First-principles data

amorphous SiO2 with 4.1 OH per nm², band of the N-C stretch of CH3 bonded to N (mixed with the C-C stretch of CH3 bonded to C; one mode per cell) at the reacting site after the step (O)2Hf(NEtMe)2* + H2O → (O)2Hf(NEtMe)(OH)* + HNEtMe (earlier: Hf(NEtMe)4 binds at O-H and loses NEtMe as HNEtMe, then the grafted group loses NEtMe as HNEtMe to another O-H), 1.5 nm² cell
functional: GGA-PBEsol
remark: one small patch, and a learned potential made the glass; the product may have lower forms
average length of the stretching bonds: 1.451 Å